compound, system, theory, remark, Ti 2p3/2 chemical shift referenced to the substrate's own Ti 2p3/2 line [eV]
pristine (101) facet of anatase TiO₂, "surface Ti atom (bonded to 5 O, and to O of the adsorbate; 0.7 Å below the adsorbate-free surface's top heavy atom) beside intact adsorbed SiMe3(OMe), coverage 0.86 per nm²", HSE06 ΔSCF on r²SCAN+rVV10 geometries, "its lab check passed, but had no case like this; less sure, as electrons probably drifted into a level that the hole pulls down; less sure for a transition metal in a compound", 0.04
bare TiN (100) substrate, "surface Ti atom (bonded to 5 N, and to C of the adsorbate; 0.1 Å above the adsorbate-free surface's top heavy atom) beside the adsorbed product of the step AlMe3 → AlMe2* + Me*, coverage 0.86 per nm²", RPBE ΔSCF on r²SCAN+rVV10 geometries, "its lab check passed, but had no case like this; the program warned about the relaxation's electronic state; the product may have lower forms", 0.28